Relaxed structures from a DFT study of the reaction Ge-Se + H2O → Ge-OH + H-Se of one molecule with one Ge-Se bond in amorphous GeSe2

They can include metastable forms, forms that only their symmetry keeps from distorting, and reference structures, such as a clean host or a free molecule. Many lattices were held, and may come from another functional. Learned potentials proposed many of the starting structures, and made any amorphous part.

A cell of the film with the gas or its products, at a minimum along the reaction's path (34 Ge, 2 H, 1 O and 68 Se atoms), relaxed in r2SCAN+rVV10:
105
Lattice="14.4688 0.1733 -0.3084 0.1747 14.6776 0.3222 -0.3135 0.3205 15.156" pbc="T T T"
Ge 10.157 3.717 0.221
Ge 1.467 3.253 0.476
Se 0.698 5.52 0.598
Se 4.088 7.565 0.726
Se 11.519 9.04 0.722
Se 6.323 12.495 0.724
Ge 2.412 9.225 0.783
Ge 14.338 0.933 1.018
Se 12.18 4.744 0.986
Ge 4.78 14.394 1.11
Ge 6.809 2.898 1.39
Se 8.165 9.955 1.71
Se 10.279 13.118 1.71
Se 0.263 13.047 1.783
Se 12.207 1.498 1.966
Se 9.083 2.847 2.139
Se 6.041 5.087 2.066
Se 5.641 1.15 2.43
Se 1.507 2.014 2.511
Ge 10.12 8.742 2.63
Se 1.353 9.528 2.888
Ge 5.606 11.984 2.906
Se 9.374 6.552 2.999
Se 3.69 13.314 3.039
Ge 11.537 5.57 3.104
Se 5.234 9.637 3.224
Ge 9.086 11.721 3.198
Se 13.282 7.149 3.36
Ge 11.567 14.251 3.365
Ge 6.108 4.636 4.401
Ge 3.177 9.683 4.383
Se 10.416 10.185 4.481
Se 7.324 12.589 4.489
Se 9.877 0.307 4.717
Se 13.12 13.089 4.726
Se 11.491 3.993 4.887
Se 7.298 2.65 4.955
Se 3.937 4.034 5.221
Se 2.579 11.626 5.616
Ge 13.256 7.613 5.699
Se 14.265 9.757 5.71
Se 7.004 6.471 5.756
Se 3.43 7.823 5.811
Ge 5.273 2.327 6.176
Ge 11.65 13.908 6.434
Se 4.629 14.791 6.368
Ge 10.551 5.366 6.604
Se 11.066 7.661 6.594
Ge 1.51 8.327 7.117
Se 8.25 5.272 7.289
Se 10.578 11.934 7.292
Se 0.311 6.301 7.464
Se 12.514 0.711 7.567
Ge 3.075 11.413 7.925
Ge 3.215 0.281 8.074
Se 2.097 2.382 8.094
Se 5.467 11.556 8.116
Ge 10.406 1.906 8.164
Se 5.976 2.805 8.376
Se 11.718 4.192 8.389
Se 1.705 13.283 8.483
Se 3.844 5.901 9.14
Se 2.183 9.518 9.071
Ge 3.883 3.521 9.216
Se 12.785 9.375 9.168
Ge 9.786 12.421 9.471
H 5.688 9.095 9.697
Se 8.111 14.115 9.727
Se 8.794 10.343 10.012
Ge 6.009 12.959 9.974
Se 9.773 7.04 10.368
Se 10.936 1.386 10.528
Se 4.483 14.671 10.498
Ge 11.067 5.082 10.642
O 5.675 8.749 10.603
Se 11.686 13.016 10.775
Ge 11.895 7.983 10.871
Ge 12.825 10.958 10.929
Se 7.717 3.636 11.058
H 5.14 9.399 11.086
Se 13.102 6.017 11.421
Ge 3.779 5.598 11.514
Se 3.684 3.223 11.557
Ge 9.958 3.137 11.697
Se 0.554 11.561 11.7
Se 5.797 11.899 12.088
Ge 7.948 10.935 12.154
Se 2.068 6.964 12.398
Se 11.844 9.584 12.613
Se 5.563 6.374 12.899
Ge 7.126 4.631 13.129
Se 7.904 8.944 13.434
Se 9.348 12.262 13.606
Se 10.441 2.313 13.861
Ge 0.507 11.324 14.045
Se 14.161 2.342 14.073
Se 3.163 0.688 14.156
Se 6.451 2.683 14.249
Se 8.88 5.832 14.193
Se 3.293 4.042 14.727
Ge 2.46 6.278 14.681
Se 0.137 9.037 14.688
Se 13.286 12.96 14.662
Ge 9.276 10.266 14.831
Se 2.689 11.613 14.894

A cell of the film with the gas or its products, at a minimum along the reaction's path (34 Ge, 2 H, 1 O and 68 Se atoms), relaxed in r2SCAN+rVV10:
105
Lattice="14.4688 0.1733 -0.3084 0.1747 14.6776 0.3222 -0.3135 0.3205 15.156" pbc="T T T"
Ge 10.413 3.943 0.089
O 4.034 8.455 0.463
Se 11.603 9.044 0.553
Ge 2.587 9.483 0.639
Se 6.501 12.362 0.641
Ge 14.343 0.208 0.783
Se 12.457 4.856 0.945
Ge 5.112 14.354 0.952
H 4.704 8.735 1.117
Ge 7.006 3.009 1.189
Se 1.7 6.062 1.313
H 3.066 6.624 1.334
Se 14.233 12.542 1.53
Se 12.392 1.364 1.605
Se 8.288 9.937 1.617
Se 10.209 13.215 1.564
Se 6.087 5.168 1.789
Se 1.609 1.44 1.898
Se 9.279 3.046 1.973
Se 5.914 1.191 2.23
Ge 10.27 8.774 2.51
Se 1.61 9.427 2.816
Ge 5.763 11.97 2.842
Se 3.874 13.359 2.849
Se 9.524 6.605 2.946
Ge 11.702 5.667 3.02
Ge 9.178 11.732 3.076
Ge 11.537 14.343 3.18
Se 13.39 7.307 3.309
Se 5.471 9.621 3.301
Ge 6.163 4.791 4.147
Se 10.642 10.281 4.293
Ge 3.361 9.708 4.359
Se 7.463 12.585 4.434
Se 9.932 0.59 4.501
Se 13.019 13.161 4.609
Se 7.387 2.84 4.734
Se 11.663 4.122 4.81
Se 4.018 4.171 5.015
Se 7.062 6.646 5.492
Se 2.724 11.714 5.464
Ge 13.375 7.777 5.646
Se 14.405 9.908 5.591
Se 4.63 0.279 5.915
Se 3.564 7.927 5.88
Ge 5.39 2.512 6
Ge 11.592 14.114 6.28
Ge 10.635 5.531 6.44
Se 11.171 7.821 6.506
Se 8.301 5.463 7.045
Ge 1.607 8.513 7.097
Se 10.405 12.198 7.123
Se 12.505 0.861 7.425
Se 0.396 6.497 7.463
Ge 3.166 11.609 7.796
Ge 3.323 0.468 7.901
Se 2.252 2.594 7.906
Se 5.544 11.778 7.966
Ge 10.416 2.08 8.055
Se 6.124 3.001 8.192
Se 11.762 4.34 8.232
Se 1.781 13.502 8.244
Se 12.732 9.698 8.949
Se 2.243 9.77 9.012
Ge 4.044 3.675 9.081
Se 3.953 6.055 9.171
Ge 9.759 12.616 9.363
Se 8.101 14.289 9.732
Se 8.854 10.498 9.914
Ge 6.025 13.093 9.889
Se 9.824 7.208 10.202
Se 11.014 1.583 10.4
Se 4.503 14.825 10.365
Ge 11.198 5.299 10.461
Ge 11.925 8.227 10.621
Se 11.65 13.217 10.666
Ge 12.824 11.184 10.784
Se 7.896 3.934 10.921
Se 13.25 6.323 11.065
Se 3.863 3.225 11.402
Ge 3.854 5.589 11.527
Ge 10.128 3.377 11.571
Se 0.528 11.824 11.59
Se 5.784 11.91 11.934
Ge 7.973 11.066 12.049
Se 2.133 6.895 12.5
Se 11.968 9.72 12.462
Se 5.587 6.477 12.925
Ge 7.314 4.874 13.023
Se 7.95 9.053 13.307
Se 9.372 12.363 13.523
Se 10.736 2.566 13.711
Se 3.804 0.51 13.779
Se -0.033 0.515 13.912
Ge 0.467 11.321 13.891
Se 6.7 2.847 14.045
Se -0.208 4.146 13.961
Se 9.096 6.06 14.085
Ge 1.754 5.41 14.348
Se 3.277 3.557 14.46
Se 0.405 9.029 14.567
Se 12.996 12.578 14.562
Ge 1.226 2.384 14.743
Ge 9.361 10.331 14.704
Se 2.552 11.948 14.796

A cell of the film after the reaction (34 Ge, 2 H, 1 O and 68 Se atoms), relaxed in r2SCAN+rVV10:
105
Lattice="14.4688 0.1733 -0.3084 0.1747 14.6776 0.3222 -0.3135 0.3205 15.156" pbc="T T T"
Ge 10.393 3.904 0.083
O 3.931 8.237 0.475
Se 11.591 9.122 0.631
Ge 2.538 9.338 0.641
Se 6.42 12.599 0.58
Ge 14.372 0.256 0.671
Se 12.433 4.854 0.898
Ge 4.965 14.493 0.989
H 4.652 8.55 1.053
Ge 6.986 3.131 1.217
Se 1.366 5.954 1.237
H 2.751 6.404 1.478
Se 8.241 10.018 1.583
Se 14.294 12.601 1.568
Se 10.257 13.223 1.572
Se 12.467 1.402 1.655
Se 1.689 1.451 1.741
Se 6.119 5.292 1.876
Se 9.257 3.059 2
Se 5.747 1.374 2.224
Ge 10.188 8.804 2.526
Se 1.57 9.366 2.82
Ge 5.699 12.102 2.789
Se 9.494 6.599 2.889
Se 3.779 13.475 2.851
Ge 11.702 5.713 2.968
Ge 9.142 11.793 3.075
Se 5.416 9.741 3.176
Ge 11.594 14.364 3.185
Se 13.35 7.384 3.26
Ge 6.179 4.832 4.22
Ge 3.338 9.758 4.314
Se 10.464 10.267 4.365
Se 7.407 12.719 4.365
Se 9.978 0.597 4.512
Se 13.03 13.121 4.604
Se 7.332 2.82 4.755
Se 11.722 4.16 4.76
Se 4.008 4.246 5.054
Se 2.698 11.751 5.445
Se 7.119 6.625 5.614
Ge 13.382 7.794 5.612
Se 14.418 9.922 5.587
Se 4.561 0.328 5.929
Se 3.633 8.004 5.856
Ge 5.336 2.554 6.045
Ge 11.627 14.092 6.28
Ge 10.701 5.51 6.447
Se 11.189 7.814 6.505
Se 8.385 5.371 7.087
Ge 1.639 8.512 7.057
Se 10.416 12.186 7.119
Se 12.556 0.827 7.426
Se 0.436 6.481 7.37
Ge 3.171 11.611 7.776
Ge 3.295 0.469 7.943
Se 5.55 11.8 7.922
Se 2.201 2.576 8.022
Ge 10.482 2.06 8.064
Se 6.078 3.031 8.234
Se 11.844 4.319 8.233
Se 1.778 13.478 8.284
Se 12.793 9.645 8.98
Se 2.255 9.763 8.984
Ge 3.998 3.676 9.173
Se 3.86 6.049 9.19
Ge 9.787 12.586 9.362
Se 8.127 14.26 9.745
Se 8.882 10.467 9.908
Ge 6.042 13.076 9.87
Se 9.882 7.168 10.201
Se 11.08 1.553 10.407
Se 4.534 14.813 10.376
Ge 11.251 5.257 10.475
Ge 11.977 8.184 10.657
Se 11.684 13.185 10.654
Ge 12.851 11.151 10.801
Se 7.936 3.837 10.928
Se 13.298 6.277 11.12
Se 3.904 3.292 11.524
Ge 10.176 3.331 11.589
Ge 3.852 5.656 11.568
Se 0.544 11.787 11.637
Se 5.798 11.857 11.897
Ge 8.005 11.052 12.036
Se 11.951 9.706 12.475
Se 2.166 6.982 12.562
Se 5.693 6.558 12.812
Ge 7.326 4.874 12.975
Se 8.001 9.056 13.321
Se 9.377 12.39 13.501
Se 0.122 3.786 13.622
Se 10.767 2.527 13.737
Se -0.129 0.482 13.829
Se 3.462 0.503 13.781
Ge 0.436 11.276 13.94
Se 6.748 2.884 14.092
Se 9.112 6.026 14.057
Ge 1.705 5.382 14.298
Ge 1.686 2.143 14.535
Se 0.326 8.967 14.573
Se 3.479 3.928 14.679
Ge 9.374 10.378 14.714
Se 12.976 12.48 14.674
Se 2.561 11.809 14.834

A cell of the film after the gas was taken out (34 Ge and 68 Se atoms), relaxed in r2SCAN+rVV10:
102
Lattice="14.4688 0.1733 -0.3084 0.1747 14.6776 0.3222 -0.3135 0.3205 15.156" pbc="T T T"
Ge 10.187 3.735 0.055
Ge 1.501 3.275 0.353
Se 0.754 5.546 0.508
Se 4.14 7.595 0.568
Se 11.571 9.079 0.591
Ge 2.458 9.251 0.625
Se 6.349 12.532 0.56
Se 12.207 4.763 0.826
Ge 14.372 0.95 0.878
Ge 4.811 14.431 0.95
Ge 6.841 2.947 1.224
Se 8.202 9.98 1.558
Se 0.294 13.063 1.629
Se 10.314 13.129 1.56
Se 12.237 1.514 1.82
Se 6.081 5.13 1.92
Se 9.113 2.87 1.972
Se 5.673 1.195 2.26
Se 1.546 2.022 2.378
Ge 10.154 8.763 2.484
Se 1.39 9.545 2.725
Ge 5.635 12.018 2.743
Se 9.404 6.574 2.837
Ge 11.565 5.588 2.947
Se 3.724 13.355 2.885
Se 5.271 9.669 3.052
Ge 9.116 11.74 3.054
Se 13.312 7.165 3.209
Ge 11.601 14.262 3.215
Ge 3.216 9.698 4.217
Ge 6.142 4.668 4.255
Se 10.436 10.2 4.342
Se 7.351 12.618 4.33
Se 9.906 0.313 4.565
Se 13.147 13.091 4.574
Se 11.513 4.003 4.724
Se 7.327 2.679 4.804
Se 3.966 4.065 5.066
Se 2.613 11.632 5.453
Se 7.04 6.495 5.616
Ge 13.298 7.628 5.551
Se 3.453 7.824 5.626
Se 14.302 9.773 5.554
Ge 5.3 2.355 6.022
Se 4.686 14.811 6.215
Ge 11.672 13.903 6.281
Se 11.104 7.671 6.441
Ge 10.591 5.377 6.451
Ge 1.555 8.349 6.958
Se 8.29 5.289 7.142
Se 10.589 11.934 7.139
Se 0.354 6.322 7.315
Se 12.537 0.706 7.413
Ge 3.145 11.415 7.754
Ge 3.273 0.271 7.927
Se 5.526 11.605 7.887
Ge 10.432 1.912 7.999
Se 2.129 2.358 7.954
Se 6 2.828 8.226
Se 11.762 4.192 8.23
Se 1.762 13.278 8.315
Se 2.257 9.521 8.907
Se 3.78 5.886 8.981
Se 12.848 9.364 9.033
Ge 3.901 3.509 9.069
Ge 9.824 12.409 9.33
Se 8.14 14.079 9.633
Ge 6.038 12.908 9.812
Se 8.887 10.308 9.885
Se 9.834 7.032 10.214
Se 10.95 1.373 10.364
Se 4.534 14.64 10.353
Ge 11.123 5.071 10.489
Se 11.732 13.008 10.618
Ge 11.951 7.978 10.736
Ge 12.874 10.953 10.787
Se 7.769 3.671 10.885
Se 13.153 6.007 11.282
Se 3.726 3.216 11.416
Ge 3.764 5.588 11.359
Ge 9.998 3.134 11.537
Se 0.599 11.572 11.546
Se 5.8 11.725 11.855
Ge 8.001 10.927 12.003
Se 2.073 6.956 12.27
Se 11.893 9.584 12.475
Se 5.606 6.449 12.631
Ge 7.169 4.699 12.937
Se 7.975 8.953 13.317
Se 9.365 12.292 13.452
Se 10.467 2.32 13.705
Se 14.192 2.375 13.941
Ge 0.551 11.345 13.891
Se 3.194 0.731 13.997
Se 8.927 5.864 14.031
Se 6.468 2.765 14.072
Se 0.182 9.056 14.532
Se 13.326 12.985 14.498
Se 3.324 4.055 14.592
Ge 2.499 6.296 14.556
Ge 9.331 10.305 14.697
Se 2.731 11.64 14.738

A cell of the film with the gas or its products, at a minimum along the reaction's path (34 Ge, 2 H, 1 O and 68 Se atoms), relaxed in r2SCAN+rVV10:
105
Lattice="14.4029 -0.4137 -0.1666 -0.4284 14.7986 0.2895 -0.1702 0.2859 14.8278" pbc="T T T"
Ge 5.452 6.843 0.194
Se 8.842 5.361 0.391
Se 5.249 4.457 0.468
H 1.059 1.04 0.831
Se 9.035 12.589 0.853
Se 9.595 1.837 0.973
Se 0.637 12.427 0.988
Se 5.615 11.334 1.122
Se 12.652 5.046 1.421
Ge 6.871 13.319 1.361
Ge 3.374 8.153 1.955
Se 13.505 8.904 2.055
Se 5.651 7.691 2.429
Se 1.833 6.476 2.605
Ge 5.018 4.302 2.836
Se 0.371 1.727 2.937
Ge 12.487 6.913 2.871
Se 7.391 -0.129 3.035
Se 2.55 10.039 3.08
Ge 4.418 11.486 3.149
Se 4.415 1.981 3.172
Se 3.428 13.62 3.26
Se 11.169 14.449 3.432
Se 7.137 4.658 3.867
Se 10.382 7.26 3.969
Ge 3.292 5.483 4.142
Ge 2.235 2.126 4.277
Se -0.185 12.686 4.264
Ge 13.739 -0.279 4.413
Se 13.777 6.421 4.824
Se 5.956 11.009 4.893
Ge 10.379 -0.02 5.096
Ge 1.906 13.323 5.095
Se 9.305 2.153 5.248
Se 11.313 3.465 5.215
Ge 6.664 13.243 5.217
Ge 6.323 1.752 5.324
Se 1.966 4.114 5.502
Se 4.416 6.88 5.673
Ge 11.887 7.455 5.823
Se 2.253 0.572 6.048
Ge 6.138 5.209 5.973
Se 12.09 9.823 5.969
Se 8.826 12.8 6.069
Se 1.594 9.986 6.7
Se 5.277 14.427 6.72
Se 12.154 0.35 6.804
Se 2.807 11.973 6.87
Se 5.401 3.225 7.035
Se 7.934 6.324 7.049
Ge 11.694 4.151 7.49
Ge 13.89 10.173 7.508
Se 13.895 3.376 7.911
Se 11.454 6.489 7.938
Se 1.659 6.795 8.102
Se 5.099 8.984 8.116
Se -0.169 12.897 8.221
Se 10.519 11.478 8.697
Ge 12.088 13.196 8.651
Ge 10.8 0.996 8.785
Ge 6.743 7.365 8.813
Se 8.647 0.059 8.942
Se 6.714 11.447 8.989
Se 10.207 3.262 9.105
Ge 3.623 7.536 9.286
Se 13.318 9.122 9.552
Ge 8.66 12.585 9.752
Se 2.449 0.203 9.928
Se 5.231 5.886 9.905
Se 2.459 4.051 9.99
Ge 0.557 7.847 9.952
Se 8.559 8.239 10.072
Se 12.389 -0.103 10.201
Ge 0.118 4.319 10.324
Ge 7.319 10.114 10.887
Se 2.512 8.651 11.044
Se 13.695 5.895 11.101
Se 5.683 14.601 11.116
Ge 2.027 2.121 11.297
Se -0.157 2.702 12.045
Se 8.636 11.757 11.984
Ge 3.484 14.473 12.006
Se 5.585 9.357 12.314
Se 9.56 0.393 12.351
Se 7.206 3.294 12.435
Se -0.312 13.62 12.415
Ge 7.248 0.905 12.598
Se 11.015 4.24 12.88
Se 3.331 12.262 12.883
Se 3.534 1.596 13.07
Se 6.937 7.627 13.379
Se 0.364 9.799 13.386
Se 11.249 8.02 13.463
Ge 1.067 12.089 13.588
Ge 8.991 3.608 13.981
Se 11.39 11.349 14.289
H 1.698 0.921 14.396
Se 3.25 8.24 14.418
Ge 13.003 13.088 14.371
Ge 10.972 5.94 14.538
Ge 10.139 0.167 14.635
Ge 12.794 9.461 14.586
Se 12.49 0.376 14.684
Se 6.125 0.576 14.657
O 0.822 1.222 14.691

A cell of the film with the gas or its products, at a minimum along the reaction's path (34 Ge, 2 H, 1 O and 68 Se atoms), relaxed in r2SCAN+rVV10:
105
Lattice="14.4029 -0.4137 -0.1666 -0.4284 14.7986 0.2895 -0.1702 0.2859 14.8278" pbc="T T T"
Ge 5.499 6.786 0.238
Se 5.358 4.405 0.488
Se 8.887 5.348 0.457
H 1.374 2.861 0.574
Se 9.072 12.604 0.806
Se 0.658 12.548 0.925
Se 9.63 1.818 0.979
Se 5.661 11.303 1.085
Ge 6.894 13.299 1.331
Se 12.733 4.974 1.391
Ge 3.385 8.098 1.96
Se 13.526 8.827 2.096
Se 5.655 7.654 2.471
Se 0.746 1.28 2.553
Se 1.843 6.423 2.595
Ge 5.066 4.238 2.843
Ge 12.545 6.81 2.884
Se 2.555 10.023 3.005
Ge 4.446 11.436 3.109
Se 4.572 1.894 3.155
Se 3.391 13.534 3.223
Se 7.004 14.594 3.322
Se 11.2 14.444 3.371
Se 7.153 4.638 3.919
Se 10.424 7.12 3.958
Ge 2.336 1.945 4.115
Ge 3.273 5.364 4.109
Ge 13.829 -0.222 4.278
Se -0.254 12.617 4.336
Se 13.829 6.354 4.846
Se 5.968 10.926 4.859
Ge 10.405 -0.078 5.039
Ge 1.876 13.216 5.078
Se 9.347 2.105 5.232
Se 11.408 3.351 5.202
Ge 6.693 13.152 5.196
Ge 6.371 1.676 5.348
Se 1.848 3.927 5.293
Se 4.331 6.738 5.714
Ge 11.909 7.354 5.827
Se 2.3 0.493 5.979
Ge 6.106 5.129 6.011
Se 12.056 9.723 5.985
Se 8.87 12.736 6.023
Se 1.551 9.884 6.665
Se 5.287 14.328 6.684
Se 12.132 0.24 6.809
Se 2.784 11.858 6.843
Se 5.354 3.126 7.026
Se 7.898 6.244 7.097
Ge 11.768 4.045 7.475
Ge 13.871 10.085 7.508
Se 11.475 6.373 7.933
Se 13.966 3.29 7.955
Se 5.064 8.893 8.128
Se 1.644 6.667 8.174
Se -0.201 12.806 8.238
Ge 12.034 13.066 8.639
Se 10.45 11.363 8.701
Ge 10.775 0.891 8.769
Se 8.61 -0.012 8.907
Ge 6.717 7.3 8.854
Se 6.646 11.394 9.025
Se 10.242 3.166 9.065
Ge 3.6 7.457 9.326
Se 13.291 9.036 9.554
Ge 8.609 12.519 9.749
Se 2.373 0.211 10.023
Se 5.218 5.828 9.972
Ge 0.536 7.774 9.989
Se 8.54 8.2 10.088
Se 2.436 3.997 10.321
Ge 0.085 4.272 10.389
Se 11.91 14.573 10.475
Ge 7.293 10.068 10.915
Se 13.643 5.848 11.147
Se 2.487 8.603 11.065
Se 5.546 14.744 11.154
Ge 1.855 2.013 11.505
Se 14.007 2.208 11.871
Se 8.604 11.735 11.995
Ge 3.378 14.468 12.134
Se 9.52 0.41 12.318
Se -0.425 13.421 12.334
Se 5.582 9.302 12.361
Se 7.17 3.316 12.482
Ge 7.202 0.928 12.628
Se 3.301 12.182 12.818
Se 10.978 4.201 12.873
Se 3.13 1.341 13.387
Se 6.978 7.613 13.428
Se 11.306 7.943 13.464
Se 0.411 9.739 13.471
Ge 1.064 12.048 13.576
Ge 8.966 3.608 14.016
H 1.063 4.088 14.196
Ge 12.95 12.962 14.318
Se 3.291 8.144 14.427
Se 11.355 11.222 14.375
Ge 10.155 0.187 14.586
Ge 11.004 5.879 14.552
Ge 12.82 9.375 14.629
Se 12.534 0.283 14.668
Se 6.108 0.571 14.691
O 1.724 3.641 14.747

A cell of the film with the gas or its products, at a minimum along the reaction's path (34 Ge, 2 H, 1 O and 68 Se atoms), relaxed in r2SCAN+rVV10:
105
Lattice="14.4029 -0.4137 -0.1666 -0.4284 14.7986 0.2895 -0.1702 0.2859 14.8278" pbc="T T T"
Ge 10.402 0.092 -0.051
Se 6.37 0.376 0.019
Se 12.744 0.299 0.197
Ge 5.564 6.787 0.313
Se 5.463 4.408 0.629
Se 8.959 5.587 0.582
Se 0.814 12.745 0.789
Se 9.196 12.745 0.907
Se 9.679 2.032 1.134
Se 5.861 11.349 1.233
Se 12.885 5.617 1.277
Ge 7.018 13.385 1.474
Ge 3.404 8.137 1.968
Se 12.653 9.53 2.166
Se 5.671 7.723 2.519
Se 0.721 1.544 2.646
Se 1.851 6.517 2.727
Ge 12.401 7.271 2.899
Se 2.574 10.14 2.863
Ge 5.105 4.309 2.983
Se 7.469 -0.133 3.186
Ge 4.484 11.517 3.154
Se 11.572 -0.224 3.258
Se 4.595 1.975 3.308
Se 3.433 13.618 3.263
Se 10.294 7.076 4.037
Se 7.181 4.711 4.068
Ge 2.335 2.06 4.228
Ge 3.31 5.465 4.232
Se -0.295 12.827 4.258
Ge 13.832 -0.031 4.366
Se 13.8 6.787 4.8
Se 5.922 10.995 4.98
Ge 1.837 13.304 5.062
Ge 10.362 -0.003 5.23
Se 11.406 3.336 5.319
Ge 6.693 13.207 5.333
Se 9.289 2.171 5.407
Ge 6.372 1.736 5.509
Se 1.915 4.036 5.455
Se 4.393 6.847 5.814
Ge 11.778 7.445 5.866
Se 2.32 0.537 6.041
Se 11.717 9.827 6.05
Ge 6.127 5.207 6.158
Se 8.849 12.793 6.216
Se 1.226 9.951 6.255
Se 2.622 11.763 6.737
Se 5.282 14.386 6.816
Se 12.112 0.298 6.985
Se 5.359 3.206 7.171
Se 7.933 6.281 7.262
Ge 13.697 10.153 7.348
Ge 11.786 4.083 7.553
Se 14.033 3.455 7.962
Se 11.422 6.401 7.961
Se -0.278 12.843 8.128
Se 1.776 6.796 8.213
Se 5.153 9.011 8.192
Ge 12.023 13.091 8.757
Se 10.416 11.415 8.927
Ge 10.914 0.934 9.023
Ge 6.77 7.422 8.979
Se 8.712 0.109 9.124
Se 6.636 11.55 9.193
Se 10.412 3.221 9.292
Se 13.191 8.972 9.342
Ge 3.661 7.639 9.425
Ge 0.6 7.941 9.946
Ge 8.606 12.629 9.962
Se 2.47 0.257 10.126
Se 5.251 6.011 10.146
Se 2.514 4.094 10.247
Se 8.574 8.361 10.208
Ge 0.164 4.445 10.39
Se 12.081 14.548 10.635
Se 6.022 0.173 11.032
Se 2.481 8.933 11.014
Ge 7.259 10.18 11.058
H 0.737 13.267 11.116
Se 13.807 6.024 11.2
Ge 1.907 2.158 11.471
Se 0.108 11.965 11.475
Se 14.069 2.365 11.832
Se 8.522 11.839 12.207
Ge 3.448 14.559 12.298
Se 9.625 0.563 12.49
Se 5.561 9.345 12.473
Se 7.28 3.476 12.637
Ge 7.305 1.09 12.806
Se 11.038 4.517 12.963
Se 3.513 12.328 13.133
O -0.421 14.675 13.11
Se 3.075 1.495 13.448
Se 11.159 8.376 13.398
Se 7.027 7.69 13.525
H 0.428 15.005 13.468
Ge 1.175 11.869 13.562
Se 11.68 11.742 13.763
Se 0.521 9.589 14.043
Ge 9.082 3.831 14.161
Ge 13.171 13.48 14.351
Ge 10.997 6.305 14.525
Se 3.316 8.018 14.456
Ge 12.709 9.743 14.629

A cell of the film after the reaction (34 Ge, 2 H, 1 O and 68 Se atoms), relaxed in r2SCAN+rVV10:
105
Lattice="14.4029 -0.4137 -0.1666 -0.4284 14.7986 0.2895 -0.1702 0.2859 14.8278" pbc="T T T"
Se 6.378 0.407 0.01
Se 12.761 0.335 0.152
Ge 5.58 6.808 0.314
Se 5.463 4.429 0.621
Se 8.949 5.589 0.587
Se 0.846 12.887 0.724
Se 9.21 12.78 0.863
Se 9.693 2.047 1.091
Se 5.906 11.364 1.229
Se 12.865 5.577 1.315
Ge 7.035 13.415 1.449
Ge 3.408 8.159 1.962
Se 12.669 9.499 2.249
Se 5.673 7.744 2.523
Se 0.709 1.549 2.632
Se 1.841 6.557 2.733
Se 2.584 10.179 2.824
Ge 12.385 7.229 2.941
Ge 5.09 4.327 2.972
Ge 4.502 11.536 3.132
Se 11.572 -0.191 3.188
Se 7.474 -0.108 3.165
Se 3.44 13.636 3.233
Se 4.583 1.992 3.293
Se 7.165 4.729 4.059
Se 10.27 7.071 4.067
Ge 2.322 2.072 4.213
Ge 3.295 5.479 4.225
Se -0.289 12.822 4.218
Ge 13.816 -0.05 4.328
Se 13.774 6.752 4.844
Se 5.925 11.01 4.966
Ge 1.839 13.313 5.029
Ge 10.345 0.042 5.148
Se 11.412 3.394 5.308
Ge 6.686 13.228 5.308
Se 9.295 2.226 5.361
Se 1.893 4.047 5.437
Ge 6.36 1.747 5.498
Se 4.381 6.852 5.815
Ge 11.759 7.458 5.891
Se 2.296 0.541 6.018
Se 11.717 9.841 6.031
Ge 6.115 5.209 6.153
Se 1.223 9.966 6.241
Se 8.852 12.84 6.175
Se 2.626 11.776 6.705
Se 5.251 14.39 6.777
Se 12.09 0.363 6.892
Se 5.336 3.209 7.159
Se 7.926 6.27 7.261
Ge 13.698 10.192 7.323
Ge 11.775 4.124 7.558
Se 14.007 3.465 8.002
Se 11.408 6.439 7.992
Se -0.302 12.897 8.067
Se 1.775 6.793 8.215
Se 5.158 9.002 8.192
Ge 11.994 13.171 8.664
Ge 10.815 0.983 8.901
Se 10.419 11.465 8.867
Ge 6.769 7.409 8.984
Se 8.633 0.12 9.056
Se 10.32 3.26 9.222
Se 6.638 11.543 9.169
Se 13.221 9.022 9.335
Ge 3.663 7.631 9.422
Ge 0.604 7.946 9.942
Ge 8.599 12.654 9.914
Se 5.245 6 10.148
Se 8.584 8.356 10.194
Se 2.351 0.193 10.273
Se 2.488 4.034 10.327
Ge 0.155 4.44 10.437
Se 11.967 14.632 10.545
Se 5.983 0.156 11.042
Se 2.49 8.918 11.022
Ge 7.285 10.189 11.037
Se 13.792 6.049 11.195
Se 0.268 12.054 11.47
Ge 1.837 2.119 11.598
H 13.498 10.852 11.722
Se 14.006 2.397 11.895
Se 8.556 11.862 12.16
H -0.334 14.049 12.33
Se 9.607 0.594 12.434
Ge 3.42 14.588 12.372
Se 5.591 9.363 12.464
Se 7.253 3.498 12.614
Ge 7.285 1.108 12.778
O 13.719 14.3 12.797
Se 11.013 4.546 12.939
Se 3.546 12.322 13.157
Se 3.137 1.551 13.514
Se 7.048 7.708 13.528
Se 11.208 8.37 13.45
Ge 1.244 11.857 13.636
Se 11.69 11.694 13.831
Ge 9.058 3.85 14.132
Se 0.566 9.602 14.168
Ge 13.153 13.517 14.294
Ge 10.996 6.29 14.547
Se 3.333 8.031 14.451
Ge 10.243 0.409 14.711
Ge 12.731 9.727 14.722
